Calculated properties

| Crystal | Space group | Method | Remark | N(E) within ~0.2 eV of E_F [states/eV per atom] | Mean Fermi velocity ⟨v_F⟩ [10⁵ m/s] |
|---|---|---|---|---|---|
| cubic NiAg3 | Pm-3m | DFT-LDA | doubtful | 0.483 | 5.232 |